We ran HSE06 on the (001) surface of Bi3SbTe6 in P21/m (ending in Te over Bi and Te, from the bulk band edges) and found that its electron affinity (EA) is 4.10 eV.
We ran r2SCAN+rVV10 on the (001) Ba2 Bi2 Ca2 O1 surface in I4/mmm (terminated by Ba over Bi, from the bulk band edges) and found that its electron affinity (EA) is 2.19 eV.
When the (001) surface of alpha-YSF in P4/nmm (ending in S over Y, from the bulk band edges) is calculated with HSE06, the electron affinity (EA) is 4.97 eV.
We ran HSE06 on the (211̄) B2 Cu1 O6 Sr2 surface in P2₁/c (terminated by O (out of BO₂) over O (out of BO), B (out of BO), BO (out of BO₂) and Sr₂O₂, from the bulk band edges) and found that its electron affinity (EA) is 1.91 eV.
We ran r²SCAN on the (011) Ho2 O14 S2 Te2 Zn1 surface in P1̄ (terminated by O over a half layer of S₂O₂, O, O and Ho, from the bulk band edges) (remark: 4f levels left out) and found that its electron affinity (EA) is 4.96 eV.
When the (110) Ca3 O7 Ti2 surface in Cmc2₁ (terminated by O (out of CaO) over Ca (out of CaO) and O, from the bulk band edges) is calculated with HSE06, the electron affinity (EA) is 2.80 eV.
We ran HSE06 on the (001) KYW surface in C2/c (terminated by O over O and O, from the bulk band edges) and found that its electron affinity (EA) is 3.42 eV.
We ran HSE06 on the (101) B2 C2 Ca1 surface in I4/mcm (terminated by B over C, from the bulk band edges) and found that its electron affinity (EA) is 3.60 eV.
We ran HSE06 on the (011) surface of C9H9ClCuN5 in P-1 (ending in H over half a plane of H and C, from the bulk band edges) and found that its electron affinity (EA) is 2.62 eV.
When the (110) surface of KNbF6 in P42/mcm (ending in F over 2 F, from the bulk band edges) is calculated with r²SCAN, the electron affinity (EA) is 3.73 eV.
We ran r²SCAN on the (121) strontium titanium oxide surface in Imma (terminated by O over SrTiO, from the bulk band edges) and found that its electron affinity (EA) is 4.11 eV. When SrTiO3 (perovskite, Pm-3m) is measured, the electron affinity is 4.1 eV.
When the (100) Al1 Ba2 Bi1 S5 surface in Pnma (terminated by S over Bi, from the bulk band edges) is calculated with r2SCAN+rVV10, the electron affinity (EA) is 3.41 eV.
We ran r²SCAN on the (012) monoclinic lanthanum orthotantalate surface in P2₁/c (terminated by O over 2 O, from the bulk band edges) and found that its electron affinity (EA) is 2.96 eV.
When the (011) surface of MnPS3 in C2/m (ending in half a plane of S over half a plane of S, MnP, half a plane of S and 2 S, from the bulk band edges) is calculated with HSE06, the electron affinity (EA) is 3.54 eV.
We ran r²SCAN on the (101̄1) Al1 Fe4 Si2 V1 surface in R3̄m (terminated by a half layer of Al over Fe, from the bulk band edges) and found that its electron affinity (EA) is 3.59 eV.
We ran r2SCAN+U on the (111) Mn1 O6 Sr2 Ti1 surface in Fm3̄m (terminated by a half layer of Mn over SrO₃, from the bulk band edges) and found that its electron affinity (EA) is 2.83 eV.
When the (110) Lu1 O3 Y1 surface in C2 (terminated by YO₃ over Lu₃O₃, from the bulk band edges) is calculated with HSE06, the electron affinity (EA) is 0.43 eV.
When the (110) C₂H₅CdN₃O₅S surface in P1̄ (terminated by H over H, H, H, O, O, CN and H, from the bulk band edges) is calculated with r2SCAN+rVV10, the electron affinity (EA) is 1.74 eV.
When the (01-12) surface of BaNiF6 in R-3m (ending in F over 2 F, from the bulk band edges) is calculated with r2SCAN+U, the electron affinity (EA) is 6.88 eV.
When the (100) cesium europium tribromide surface in Pnma (terminated by 2 Br over Cs, from the bulk band edges) is calculated with HSE06, the electron affinity (EA) is 2.22 eV.
We ran HSE06 on the (011̄2) 15R-zinc(II) sulfide surface in R3m (terminated by a half layer of Zn over S, Zn, S and Zn, from the bulk band edges) and found that its electron affinity (EA) is 3.56 eV. Experimentally, ZnS (zincblende, F-43m) has an electron affinity of 3.9 eV.
We ran r²SCAN on the (100) Al4 O7 Sn1 surface in Pmn2₁ (terminated by a half layer of SnO over AlO, from the bulk band edges) and found that its electron affinity (EA) is 2.36 eV.
When the (010) orthorhombic yttrium tungstate surface (terminated by 2 O over 2 O, W and 2 W, from the bulk band edges) is calculated with r²SCAN, the electron affinity (EA) is 4.90 eV.
We ran r²SCAN on the (103) anti-K2NiF4-type Ca₄P₂O surface (terminated by a half layer of Ca over P, from the bulk band edges) and found that its electron affinity (EA) is 0.60 eV.
When the (001) calcium monoaluminate surface in P2₁/m (terminated by Ca over 2 O, from the bulk band edges) is calculated with HSE06, the electron affinity (EA) is -3.17 eV.
We ran r²SCAN on the (100) Ag4 O4 S1 Te1 surface in P2₁3 (terminated by 2 O over Ag, from the bulk band edges) and found that its electron affinity (EA) is 5.13 eV.
We ran HSE06 on the (001) surface of BiCuSe2 in Pnma (ending in Se over Cu, from the bulk band edges) and found that its electron affinity (EA) is 4.60 eV.
When the (101̄1) Mo1 O6 V3 surface in R3 (terminated by O over V, O and Mo, from the bulk band edges) is calculated with r2SCAN+U, the electron affinity (EA) is 4.09 eV.
When the (011̄5) B6 Ba2 Co1 O12 surface in R3̄ (terminated by O over O and O, from the bulk band edges) is calculated with r2SCAN+U, the electron affinity (EA) is 1.83 eV.
We ran HSE06 on the (100) surface of Gd2MoO6 in C2/c (ending in O over O and Gd, from the bulk band edges) and found that its electron affinity (EA) is 3.28 eV.
We ran r2SCAN+rVV10 on the (010) ordered Ga₀.₂Al₀.₈Sb surface in Imm2 (terminated by AlSb over AlSb and GaSb, from the bulk band edges) and found that its electron affinity (EA) is 3.70 eV.
When the (211) Cu2 La1 O4 surface in I4₁/a (terminated by Cu over O, from the bulk band edges) is calculated with HSE06, the electron affinity (EA) is 3.35 eV.